Calculated properties

ordered MoSe0.5S1.5 (P3m1) / derived from the RPA on the volume (on r²SCAN's orbitals) / density by the RPA: 5.50 g/cm³
chalcopyrite copper gallium telluride / derived from the RPA on the volume (on r²SCAN's orbitals) / density by the RPA: 5.94 g/cm³ [experiment: density 5.99 g/cm³ (chalcopyrite)]
Ca3In(BO3)3 (R-3) / derived from the RPA on the volume (on r²SCAN's orbitals) / density by the RPA: 3.70 g/cm³
silver bismuth telluride (R-3m) / derived from the RPA on the volume (on r²SCAN's orbitals) / density by the RPA: 8.18 g/cm³ [experiment: AgBiTe2 (room-temperature phase, hexagonal): density 8.3 g/cm³ (298 K, not thermodynamically stable, X-ray)]